## monoclinic PbSnZn₄Ge₂As₈ in C2, No. 5
sX-LDA results
remark: doubtful: it includes the strain energy of another functional's geometry
ΔE_mix vs. I4̄ Zn₂SnGeAs₄ and I4̄ Zn₂PbGeAs₄: 0.748 meV per atom